According to DFT (r2SCAN), Cs<sub>2</sub>KCd<sub>3</sub>P<sub>3</sub> in P-62m, hexagonal (temperature: 300) has a share of the heat-carrying phonons' scattering that is by four-phonon collisions at 300 K by the Boltzmann equation in r2SCAN of 24 % and a free path beyond which half of the heat is carried at 300 K by the Boltzmann equation in r2SCAN of 7.1 nm. According to r2SCAN+rVV10, ZnCN2 in Fdd2 (temperature: 300) has a share of the heat-carrying phonons' scattering that is by four-phonon collisions at 300 K by the Boltzmann equation in r2SCAN of 18 % and a free path beyond which half of the heat is carried at 300 K by the Boltzmann equation in r2SCAN of 58.1 nm.